Simulation summary

formula	system	theory	remark	principal ¹¹⁹Sn hyperfine value (smallest in size) [MHz]	principal ¹¹⁹Sn hyperfine value (middle in size) [MHz]	principal ¹¹⁹Sn hyperfine value (largest in size) [MHz]
rutile O₂Sn	Ca-on-Sn substitution, charge -1, spin 1/2, about Cs symmetry, nucleus: Sn with 6 O at 2.05 to 2.07 Å, 4.72 Å from the atom with the most spin, mean of 2 alike	HSE	the isotropic part lacks core polarization	14.0	16.9	17.0